{"formula": "TlGaTe₂", "sg": "R-3m, No. 166", "xc": "LDA", "remark": "doubtful", "mean Fermi speed [10⁵ m/s]": 6.877}
{"formula": "HfZrN2", "sg": "P-6m2", "xc": "r2SCAN+SOC", "remark": "doubtful", "mean Fermi speed [10⁵ m/s]": 4.674}
{"formula": "CuNi", "sg": "P-6m2", "case": "on the lattice of PdNi", "xc": "LDA (VWN)", "mean Fermi speed [10⁵ m/s]": 2.697, "largest local magnetic moment (spin contribution) [μB]": 0.097}
{"formula": "α-NiS", "sg": "P63/mmc", "xc": "PBE", "remark": "doubtful", "mean Fermi speed [10⁵ m/s]": 3.506}
{"formula": "YbSi", "sg": "Cmcm", "case": "+1.6% uniaxial strain along [100], other dimensions held", "xc": "PBEsol", "remark": "doubtful", "mean Fermi speed [10⁵ m/s]": 3.668}
{"formula": "NiAs-type MoN", "xc": "PBE", "mean Fermi speed [10⁵ m/s]": 7.056}
{"formula": "BAlNSb", "sg": "R3m, No. 160", "case": "at 4 GPa", "xc": "PBEsol", "remark": "doubtful", "mean Fermi speed [10⁵ m/s]": 11.39}
{"formula": "TlAlBi₂", "sg": "P4/mmm, No. 123", "xc": "SCAN", "remark": "doubtful", "mean Fermi speed [10⁵ m/s]": 6.509}
{"formula": "InBi", "sg": "R-3m, No. 166", "xc": "r2SCAN", "remark": "doubtful", "mean Fermi speed [10⁵ m/s]": 12.28}
{"formula": "ZrSe₂", "sg": "Fm-3m, No. 225", "xc": "WC", "mean Fermi speed [10⁵ m/s]": 3.514}
{"formula": "GaAlNSb", "sg": "P3m1, No. 156", "xc": "vdW-DF-cx", "remark": "doubtful", "mean Fermi speed [10⁵ m/s]": 7.949}
{"formula": "Cu3Au-type Ni₃Mn", "xc": "PBEsol", "remark": "doubtful", "mean Fermi speed [10⁵ m/s]": 2.316}
{"formula": "ordered Ta₀.₅Nb₀.₅P", "sg": "R-3m, No. 166", "case": "on the lattice of TaNbAs2", "xc": "optB86b-vdW", "remark": "doubtful", "mean Fermi speed [10⁵ m/s]": 4.950}
{"formula": "L12 Fe₃Au", "xc": "LDA", "remark": "doubtful", "mean Fermi speed [10⁵ m/s]": 3.327}
{"formula": "BaSi", "sg": "Cmcm, No. 63", "case": "on the lattice of BaGe", "xc": "AM05", "remark": "doubtful", "mean Fermi speed [10⁵ m/s]": 2.969}
{"formula": "TaN", "sg": "P6₃mc, No. 186", "case": "at 8 GPa", "xc": "r2SCAN+SOC", "remark": "doubtful", "mean Fermi speed [10⁵ m/s]": 2.820}
{"formula": "Ga₂NSb", "sg": "P3m1, No. 156", "xc": "LAK", "remark": "doubtful", "mean Fermi speed [10⁵ m/s]": 5.391}
{"formula": "PdTe2", "sg": "P-3m1", "xc": "LDA", "remark": "doubtful", "mean Fermi speed [10⁵ m/s]": 6.165}
{"formula": "HoB₂", "sg": "P6/mmm, No. 191", "case": "+2% biaxial strain in the (0001) plane", "xc": "WC", "mean Fermi speed [10⁵ m/s]": 0.487, "largest local magnetic moment (spin contribution) [μB]": 3.782}
{"formula": "B2 PdCu", "xc": "r2SCAN", "mean Fermi speed [10⁵ m/s]": 4.331, "Hill shear modulus [GPa]": 49.64, "E_VRH [GPa]": 135.9, "elastic stiffness coefficient c11 [GPa]": 195.7, "elastic stiffness coefficient c12 [GPa]": 162.1, "elastic stiffness coefficient c44 [GPa]": 98.55}
{"formula": "MnTe", "sg": "P6₃/mmc, No. 194", "experimental value": "ordered moment = 5 μB (NiAs type, for Mn)", "xc": "PBE", "mean Fermi speed [10⁵ m/s]": 3.297, "largest local magnetic moment (spin contribution) [μB]": 3.801}
{"formula": "GaInNSb", "sg": "R3m, No. 160", "xc": "r2SCAN", "remark": "doubtful", "mean Fermi speed [10⁵ m/s]": 10.72}
{"formula": "WSi", "sg": "Cmmm, No. 65", "xc": "LDA", "remark": "doubtful", "mean Fermi speed [10⁵ m/s]": 8.173}
{"formula": "tetragonal SrCuO₂", "xc": "LDA", "mean Fermi speed [10⁵ m/s]": 6.820}
{"formula": "ordered Hf₀.₅Ti₀.₅Si", "sg": "Cmmm, No. 65", "xc": "LDA", "remark": "doubtful", "mean Fermi speed [10⁵ m/s]": 4.032}
{"formula": "AuTlSeTe", "sg": "P3m1, No. 156", "case": "at 2 GPa", "xc": "rVV10", "mean Fermi speed [10⁵ m/s]": 2.800}
{"formula": "NiAl₂", "sg": "P-3m1, No. 164", "case": "-2.4% uniaxial strain along [0001], other dimensions held", "xc": "rev-vdW-DF2", "remark": "doubtful", "mean Fermi speed [10⁵ m/s]": 5.904}
{"formula": "AgCuAuSn", "sg": "F-43m", "xc": "PBE", "mean Fermi speed [10⁵ m/s]": 10.53}
{"formula": "hcp Co", "sg": "P63/mmc", "case": "+1.6% biaxial strain in the (0001) plane, other dimensions held", "xc": "PBEsol", "remark": "doubtful", "mean Fermi speed [10⁵ m/s]": 3.434, "elastic strain energy [meV/atom]": 9.640}
{"formula": "alpha-Ca", "xc": "PBE", "remark": "doubtful", "mean Fermi speed [10⁵ m/s]": 3.508}
{"formula": "full-Heusler Co₂FeGe", "xc": "PBEsol", "mean Fermi speed [10⁵ m/s]": 2.692, "largest local magnetic moment (spin contribution) [μB]": 2.743}
{"formula": "delta-NbN", "xc": "LDA", "mean Fermi speed [10⁵ m/s]": 9.029}